Simulation summary

PET-OMat-S (machine-learned potential) run on Co₃Al₂Fe (P-3m1, #164) finished: bulk modulus = 181 GPa
PET-MAD-S 1.6 (machine-learned potential) run on Mg₅Cd (P-62m, #189) finished: bulk modulus = 41 GPa
PET-OMat-S (machine-learned potential) run on TaWMo₃P₅ (P3m1, #156) finished: bulk modulus = 212 GPa
PET-OMAD-S+D3(BJ) (machine-learned potential) run on In₆Te₂Se₃S (Cm, #8) finished: bulk modulus = 29 GPa